Calculated properties

Within DD-PBE0, N_O in a-InGaZnO4 (parent site O, CN = 4: Zn (1.91 Å), In (2.16, 2.16, 2.29 Å)) (remark: a learned potential made the glass; not checked against measurements, and a related check on crystals missed; a single hole may be bound too weakly; one site in one model) is found to have an effective correlation energy U of 0.38 eV.

interstitial molecular O2 in amorphous gallium zinc oxide (Ga:Zn = 1:5) (void-adjacent site whose q = 0 configuration is triplet O2 bound end-on to Zn, O–Zn = 2.38 Å, distal O not metal-bound) was studied in HSE06 (relaxed in HSE06) (remark: a learned potential made the glass; not checked against measurements, and a related check on crystals missed; one site in one model; includes a lasting rearrangement of the glass), where its effective correlation energy U equals 0.51 eV.